First-principles data

Sr4ZnHg3O8 [R-3m] by DFT-LDA (remark: doubtful: it includes the strain energy of another functional's geometry) → SrZnO2–SrHgO2 mixing energy (R-3m endmembers as reference) 5.447 meV atom⁻¹